Simulation summary

## CeBr2Cl2 (P2/c, no. 13)
r²SCAN+rVV10 results
elastic constant (C46): -0.1 GPa

## YHf4Zn5 (P4/mmm)
r²SCAN results
mean Bader basin volume (Y): 16.9 Å³
mean Bader basin volume (Hf): 16.9 Å³
mean Bader basin volume (Zn): 20.1 Å³

## C21H14N4 (P-1)
r²SCAN+rVV10 shifted to the HSE06 gap results
onset of direct absorption at 1 per μm: 4.35 eV
calculated onset above band gap: 0.07 eV
onset of direct absorption at 10 per μm: 4.43 eV
direct absorption at 589 nm: 0.00 per μm
efficiency of an ideal solar cell 0.5 μm thick by direct absorption: 0.0 %

## Zn4Mg4Ca3 (Immm, no. 71)
r²SCAN results
remark: metallic, and in good metals electrons carry most of the heat
bulk over shear modulus: 2.38
longitudinal sound speed: 4.48 km/s
transverse sound speed: 2.32 km/s
mean sound speed: 2.60 km/s
Debye temperature: 270 K
minimum lattice thermal conductivity: 0.62 W/(m K)